## ordered Hf0.5Zr0.5O2 in Pc, interstitial hydrogen complexed with an oxygen vacancy, O site, 2 Hf + 1 Zr neighbours at a mean 2.11 Å, net moment 0 μB at charge +3 and 1 μB at charge +2
DFT-HSE06 results
remark: one charge is never the lowest (negative U); the pair isn't bound at some charges; the host also self-traps holes; such values missed their lab check
emission width at 0 K (hole capture at charge +2): 0.50 eV

## AlN (aluminium nitride), osmium substitutional on aluminum, net spin moment: 1 μB for charge 0, 2 μB for charge -1
DFT-r2SCAN results
remark: such values missed their lab check
emission width at 0 K (electron capture at charge 0): 0.52 eV
emission width at 0 K (hole capture at charge -1): 0.52 eV